{"compound": "zinc-blende ZnS", "space_group": "F-43m", "measured": "formation enthalpy -202.9 kJ/mol (sphalerite, 298 K)", "method": "PET-OMAD-S (machine-learned potential)", "ΔHf [eV atom⁻¹]": -0.83}
{"compound": "cubic Laves phase HfZn₂", "system": "tantalum substituting for hafnium (Ta_{Hf}), dopant: Ta, 12.5%", "method": "PBEsol", "remark": "doubtful", "density of states N(E) averaged over approximately EF ± 0.4 eV [states/eV per atom]": 0.865}
{"compound": "Sc₆InN₇", "space_group": "R3̄m", "system": "neutral scandium vacancy (V_{Sc}) (site 1 of 3), 42 atoms per supercell", "method": "LDA", "highest spin magnetic moment among all atomic sites [μB]": 0.128}
{"compound": "NbW", "space_group": "Pm3̄m", "method": "PBE", "density of states N(E) averaged over approximately EF ± 0.4 eV [states/eV per atom]": 0.687, "Hill shear modulus [GPa]": 80.92, "E_Hill [GPa]": 217.8, "ΔE_mix vs. Im3̄m Nb and Im3̄m W [meV atom⁻¹]": -43.03, "Poisson's ratio from the Hill-averaged bulk and shear moduli": 0.346, "polycrystalline longitudinal sound velocity [km/s]": 5.029}